Computed values

Q: What does rev-vdW-DF2//r2SCAN+rVV10 give for the etch step (*O)2SiF2 + HF(g) → (*O)SiF3 + *OH (HF breaking the Si-O back bond; once the site has reacted with 2 HF) on bare α-quartz SiO2(0001), closed by siloxane bridges (1.44 nm² cell) (remark: r2SCAN+rVV10 missed its lab check on barriers)?
A: The activation barrier (from the adsorbed state) is 0.79 eV, the transition-state energy (relative to the separated reactants) is 0.56 eV and the reverse barrier is 0.87 eV.

Task: estimate the HSE06-D3(BJ)//r2SCAN+rVV10 with a ωB97M-V cluster correction result for the reaction N-SiH(NMe2)2* + NH3 + NH3 → N-SiH(NH2)(NMe2)* + HNMe2 + NH3 (co-reactant's ligand exchange; following N-H* + SiH(NMe2)3 → N-SiH(NMe2)2* + HNMe2; the grafted Si is bonded to one NH of the surface) on β-Si3N4(0001) (NH2: 6.0/nm², NH: 6.0/nm²) (cell area 1.50 nm²) (remark: r2SCAN+rVV10 missed its lab check on barriers).
Answer: activation barrier (from the adsorbed state) 1.72 eV, transition-state energy (relative to the separated reactants) 1.06 eV and reverse barrier (from the adsorbed products) 1.49 eV

Q: What does r2SCAN+rVV10 give for the etch step (*Ge)3GeBr + HF(g) → (*Ge)2GeBrF + *GeH (HF breaking the Ge-Ge back bond) on Ge(111) with every top Ge atom bearing a single H (1.25 nm² supercell) (remark: this method missed its lab check on barriers)?
A: The activation barrier (from the adsorbed state) is 2.23 eV, the transition-state energy (relative to the separated reactants) is 1.94 eV and the reverse barrier is 1.36 eV.

Task: estimate the HSE06-D3(BJ)//r2SCAN+rVV10 result for the reaction CH3(g) + H* → CH4(g) (abstraction by a radical) at a surface Si atom on 2×1-reconstructed silicon (001) surface passivated with hydrogen (cell area 2.36 nm²) (remark: r2SCAN+rVV10 missed its lab check on barriers).
Answer: activation barrier (from the adsorbed state) 0.11 eV, transition-state energy (relative to the separated reactants) -0.05 eV, reverse barrier (from the adsorbed products) 1.41 eV and overall barrier (largest rise from any state to a later one, desorption included) 0.17 eV